DFT results

| crystal | space group | measured | method | remark | result |
|---|---|---|---|---|---|
| C12H9Cl4NO2 | P-1 | - | r2SCAN+rVV10 | - | nearest-neighbour C–H distance 1.09 Å; nearest-neighbour C–O distance 1.21 Å; nearest-neighbour spacing d(C–C) 1.38 Å; nearest-neighbour C–N distance 1.39 Å; nearest-neighbour C–Cl distance 1.71 Å |
| Sc5Ge3S | #193 | - | DFT-r2SCAN | metallic, and in good metals electrons carry most of the heat | electronic thermal conductivity κ_e at room temperature estimated using the Wiedemann-Franz law 6.9 W m⁻¹ K⁻¹; B/G 1.36; longitudinal speed of sound 6.38 km/s; transverse wave speed c_T 3.88 km/s; Debye velocity 4.29 km/s; θ_Debye 478 K; minimum lattice thermal conductivity κ_min 1.1 W m⁻¹ K⁻¹ |
| Ta4Nb5Rh2 | C2/m | - | DFT-r2SCAN | - | R at λ = 450 nm 57 %; R at λ = 550 nm 65 %; R at λ = 633 nm 67 %; R at λ = 650 nm 67 % |
| ZrRh7 | #225 | - | DFT-r2SCAN | - | average Zr Bader charge 1.74 e; average Rh Bader charge -0.25 e |
| Ca3YSn12 | #123 | - | DFT-r2SCAN | - | average interband contribution to Im(ε) in the 800–2500 nm range 81 |
| ErHBrCl | #164 | - | DFT-HSE06 | 4f levels left out | calculated band-gap energy 5.02 eV |
| CaCoP | #198 | - | DFT-r2SCAN | - | real part of the dielectric constant at a wavelength of 633 nm -1.5; imaginary part of the dielectric constant at a wavelength of 633 nm 14 |
| TaW2 | #12 | - | DFT-r2SCAN | - | absorption cross section per particle volume (C_abs/V) for a small sphere immersed in water, 400 to 700 nm 12 μm²/μm³; absorption cross section per particle volume (C_abs/V) for a small sphere immersed in water, 700 to 1350 nm 4.6 μm²/μm³ |
| Cs2SrPbF6 | #225 | - | DFT-r2SCAN | - | m_e* (DOS) 3.0 m_0; effective conduction band density of states (300 K) 1.3e+20 per cm³; gap to the next-higher conduction band 0.36 eV; hole effective mass 1.5 m_0; DOS effective mass m*_DOS (holes) 3.3 m_0; hole effective density of states (Nv) at room temperature 1.5e+20 per cm³ |
| Nb4GeC2Sb | #187 | - | DFT-r2SCAN | - | occupation n_4d per Nb atom 4.2; centre of gravity of the occupied Nb 4d states with respect to the Fermi energy -3.39 eV; occupation n_4s per Ge atom 1.4; centre of gravity of the occupied Ge 4s states with respect to the Fermi energy -8.96 eV; occupation n_4p per Ge atom 2.8; centre of gravity of the occupied Ge 4p states with respect to the Fermi energy -3.06 eV |
| C11H16Cl2N2OPdS | #2 | - | r2SCAN+rVV10 | - | occupation n_3p per Cl atom 5.5; Cl 3p-band center vs. VBM (occupied states) -1.62 eV |
| La8Sn5Bi | I-4 | - | DFT-r2SCAN | - | La 5d partial density of states at the Fermi level per eV per La atom 1.30; La 4f partial density of states at the Fermi level per eV per La atom 0.080; Sn 5s partial density of states at the Fermi level per eV per Sn atom 0.010; Sn 5p partial density of states at the Fermi level per eV per Sn atom 0.10; Bi 6s partial density of states at the Fermi level per eV per Bi atom 0.009; Bi 6p partial density of states at the Fermi level per eV per Bi atom 0.070 |
| Ta2SeS2 | #11 | - | DFT-r2SCAN | - | imaginary part of the interband dielectric function at 0.5 eV 35; imaginary part of the interband dielectric function at 0.75 eV 18; imaginary part of the interband dielectric function at 1 eV 13; imaginary part of the interband dielectric function at 1.25 eV 11; imaginary part of the interband dielectric function at 1.5 eV 8.4; imaginary part of the interband dielectric function at 2 eV 5.7 |
| Nb2WFe | #123 | - | DFT-r2SCAN | - | unscreened Drude plasma energy 5.85 eV; minimum unscreened plasma energy over polarizations 5.79 eV; ħω of the lowest plasmon 22.09 eV; solar-weighted absorptance of an optically thick sample 37 %; visible light transmittance of a 10 nm film 14 %; width of the hyperbolic region 0.00 eV |
| ZrTaN | #129 | - | DFT-r2SCAN | - | ρλ product along the least favorable axis 15.0 ×10⁻¹⁶ Ω m² |
| Na2CaWF8 | #47 | - | r2SCAN+U | - | electron effective mass 1.90 m_0 |
| K2CrOF5 | #63 | - | r2SCAN+U | - | formation energy relative to the convex hull 52 meV atom⁻¹; D_calc 2.97 g cm⁻³ |
| MgNiGe2O6 | #15 | - | r2SCAN+U shifted to the HSE06 gap | - | photon energy hν at the 1 per micron onset of direct absorption 4.84 eV; calculated absorption onset relative to the band gap 0.55 eV; photon energy hν at the 10 per micron onset of direct absorption 5.64 eV; α_direct at λ = 589 nm 0.00 per μm; ideal PCE at 0.5 μm absorber thickness (direct transitions only) 0.0 % |
| La2Rh3ZnSi4 | #115 | - | DFT-r2SCAN | - | bulk modulus B 135 GPa |
| BaTcBr6 | #12 | - | r2SCAN+rVV10 | - | valence-band separation E_v1 − E_v2 within the VBM spin channel 0.27 eV |
| K2BaOsO5 | #71 | - | DFT-r2SCAN | - | average K Bader charge 0.84 e; average Ba Bader charge 1.61 e; average Os Bader charge 2.54 e; average O Bader charge -1.16 e |
| ZrTaNi6 | P-6m2 | - | DFT-r2SCAN | - | volume 12.4 Å^3/atom |
| AgPO3 | Pnma | - | r2SCAN + spin-orbit coupling | - | spin splitting of the valence band 0.00 meV; valence-band spin-splitting coefficient α 0.00 eV Å; CB spin splitting 0.00 meV; spin-splitting coefficient α_CB 0.00 eV Å |
| Ba2InReO6 | Fm-3m | - | DFT-r2SCAN | - | enthalpy of formation -2.39 eV/atom |
| WO(P2O7) | C2/m | - | r2SCAN+rVV10 | - | occupation n_5d per W atom 3.1; W 5d-band center vs. VBM (occupied states) -4.84 eV; occupation n_3p per P atom 1.1; P 3p-band center vs. VBM (occupied states) -5.86 eV; occupation n_2p per O atom 4.9; O 2p-band center vs. VBM (occupied states) -3.28 eV |
| Ba5InI4 | #87 | - | r2SCAN+rVV10 | - | mean Ba Bader volume 32.5 Å³; mean In Bader volume 65.0 Å³; mean I Bader volume 52.6 Å³ |
| Zn3GaAl3 | P63/m | - | DFT-r2SCAN | - | occupation n_3p per Al atom 2.4; centre of gravity of the occupied Al 3p states with respect to the Fermi energy -4.65 eV |
| CeRu2Ge2 | #139 | saturation moment per atom 0.43 μB | DFT-r2SCAN | - | net magnetic moment μ 0.19 μB/atom |
| Sb3Br2F16 | C2/c | - | r2SCAN+rVV10 | - | net magnetic moment μ 0.05 μB/atom |
| RbPdNp2S4 | #63 | - | DFT-r2SCAN | - | centre of gravity of the occupied Np 5f states with respect to the Fermi energy -0.85 eV; occupation n_3p per S atom 4.6; centre of gravity of the occupied S 3p states with respect to the Fermi energy -3.49 eV |
| K3Na2TiF9 | #164 | - | r2SCAN + spin-orbit coupling | - | r2SCAN-calculated gap including spin-orbit effects 2.98 eV |
| CoFe3V2(PO4)6 | P1 | - | r2SCAN+U | - | m_h at 14° to the (001) plane normal 23 m_0; m_h* at 20° from [1−10] 44 m_0 |